gaseous Ru(N2)⁻, doublet, anion of: (dinitrogen)ruthenium by ωB97X-D3(BJ) → centre-to-ligand Ru–N distance 1.808 angstrom
gas-phase protolysis Ru(CH3)Cp(CO)2 + N2H4 → Ru(NH2NH)Cp(CO)2 + CH4 by ωB97X-D3(BJ) → interatomic distance R(Ru-N) of the newly created bond in the first product 2.06 angstrom, Mayer bond order of the new Ru-N bond in the first product 0.96, first product's Hirshfeld charge on ruthenium 0.36 e, length of the newly formed H–C bond in the second product 1.10 angstrom, Mayer's bond order for the new hydrogen-carbon bond in the second-listed product 1.00